Simulation summary

Compound, Space group, Case, Method, Remark, Result
InGaNAs, Pmm2, "Si substituting for As, under -2% of biaxial strain in the (100) plane (on the ordered crystal's own axes), 25% Si", WC, -, density of states within about 0.4 eV of the Fermi level 0.168 states/eV per atom
WMoSe4, "Pmma, #51", -, DFT-LDA, doubtful: it includes the strain energy of another functional's geometry, formation energy -0.66 eV/atom
Ba2LaNbO6, "C2/m, #12", "substitutional Sr on the La site, substituted fraction x = 1/4", vdW-DF, doubtful: it includes the strain energy of another functional's geometry, substitution energy 3.15 eV
MnP-type platinum monosilicide, -, -, DFT (PBEsol), -, density of states within about 0.2 eV of the Fermi level 0.232 states/eV per atom